## Ta2Ru3Pd3 (space group Pmmm, orthorhombic)
DFT (PBEsol) results
Allen–Dynes log-average phonon frequency (SOC included): 18.8 meV
product λ⟨ω²⟩ of EPC constant and mean square phonon frequency (SOC included): 125 meV²